NaAgMnBr4 in Imma
functional: r2SCAN+U+rVV10
average net Bader charge per Na atom: 0.87 e
average net Bader charge per Ag atom: 0.54 e
average net Bader charge per Mn atom: 1.32 e
average net Bader charge per Br atom: -0.68 e

SrCuIn2 in Cmcm
functional: r²SCAN
formation energy per atom: -0.39 eV per atom

BaAg2O2 in I4_1/amd
functional: r²SCAN
electron DOS effective mass: 1.4 m_0
conduction band effective density of states Nc at room temperature: 3.9e+19 per cm³
spacing of the two lowest CBs: 0.38 eV
effective mass (holes): 1.6 m_0
valence-band density-of-states effective mass: 2.6 m_0
NV (300 K): 1.1e+20 per cm³

ZnAuF6 in P2_1/c
functional: r²SCAN
magnetic moment per atom: 0.00 μ_B/atom

Ag3Au6Ga in P2_1/m
functional: r²SCAN
(ρλ)_max (worst transport axis): 14.9 ×10⁻¹⁶ Ω m²

MgAl2O4 spinel
functional: r²SCAN
effective mass of electrons: 0.40 m_0

Na3O(OH) in Ima2
functional: r²SCAN
occupation n_2p per O atom: 5.3
occupied O 2p band centre relative to the VBM: -1.69 eV
occupation n_1s per H atom: 0.3
occupied H 1s band centre relative to the VBM: -6.34 eV

PrRu2Ge2 in I4/mmm
functional: r²SCAN
ħω_p: 4.45 eV
rms band velocity at the Fermi level: 5.90 ×10⁵ m/s
λ × ρ0: 15.4 ×10⁻¹⁶ Ω m²
minimum unscreened plasma frequency: 3.63 eV
plasma frequency along the direction where it is highest: 5.74 eV
product of resistivity and electron mean free path along the most favourable axis: 10.0 ×10⁻¹⁶ Ω m²

C18H10ClN3O3 in P-1
functional: r2SCAN+rVV10 shifted to the HSE06 gap
refractive index at 589 nm in a direction 44° from the b axis: 1.62
principal index of refraction at λ = 589 nm with vibration direction 21° from c: 1.83
refractive index at 589 nm for light polarized at 43° to a: 2.01

RbKIn2Pb2 in P4mm
functional: r²SCAN
minimum In–Pb interatomic distance: 3.11 Å
minimum K–Pb interatomic distance: 3.65 Å
minimum Rb–Pb interatomic distance: 3.70 Å

RbPb2F7 in Cmmm
functional: r²SCAN
occupation n_2p per F atom: 5.6
centroid of the occupied F 2p PDOS (EF = 0): -3.97 eV

CaY2Pd3Al3 in Amm2
functional: r²SCAN
formation energy per atom: -0.83 eV per atom

NbRuTe2 in P2_1/c
functional: r2SCAN+rVV10
magnitude of e²qQ/h at the Nb site: 96.2 MHz
frequency of the uppermost Nb NQR line: 15.6 MHz

Pd2Pt6Ga in P4_2/mnm
functional: r²SCAN
atomic volume: 15.0 A^3/atom

V2CSe2 in R-3m
functional: r2SCAN+rVV10
electric field gradient Vzz at Se: -14.6 ×10²¹ V/m²
Se-site field-gradient asymmetry parameter: 0.03

Ag2CuSn in P4/mmm
functional: r²SCAN
modulus of rigidity: 26.3 GPa
elastic modulus (E): 72.4 GPa
transverse contraction ratio: 0.38
calculated density: 9.54 g/cm3
bulk modulus: 97.8 GPa
Ranganathan–Ostoja-Starzewski anisotropy index: 0.78

Y3ScC2S2 in P3m1
functional: r2SCAN + SOC
VB spin splitting: 0.00 meV
conduction-band spin splitting: 0.00 meV

MnGaIrO6 in C2/c
functional: r2SCAN+U
maximum spin moment within an atomic sphere: 3.33 μ_B
energy by which the best altermagnetic configuration is favored over the best non-altermagnetic one: -57 meV per magnetic atom

CdFe2O4 spinel ferrite
functional: r2SCAN+U
spacing between the uppermost valence band and the next one of like spin: 0.00 eV

CsInHfF6 in P312
functional: r²SCAN
hole effective mass in the ab plane: 5.8 m_0
hole effective mass along the c axis: 10 m_0

Sr2Ag4BiSb3 in P-4m2
functional: r2SCAN+rVV10
absorption cross section per unit volume of a small sphere in water from 400 to 700 nm: 12 μm²/μm³
absorption cross section per unit volume of a small sphere in water from 700 to 1350 nm: 11 μm²/μm³

Rb3Mn2Cl4F3 in Imm2
functional: r2SCAN+U
electron effective mass along the c axis: 0.39 m_0
b-axis electron effective mass: 0.48 m_0
a-axis electron effective mass: 0.53 m_0

Ba6Cu2Al in Immm
functional: r²SCAN
occupation n_5p per Ba atom: 6.0
centroid of the occupied Ba 5p PDOS (EF = 0): -14.41 eV
occupation n_3d per Cu atom: 9.9
centroid of the occupied Cu 3d PDOS (EF = 0): -2.78 eV
occupation n_3p per Al atom: 3.3
centroid of the occupied Al 3p PDOS (EF = 0): -0.77 eV

TlLa2CuSe4 in Cmcm
functional: r2SCAN+rVV10
occupation n_6s per Tl atom: 1.9
occupied Tl 6s band centre relative to the VBM: -4.60 eV
occupation n_6p per Tl atom: 0.9
occupation n_5d per La atom: 1.8
occupation n_4f per La atom: 0.2
occupied La 4f band centre relative to the VBM: -1.56 eV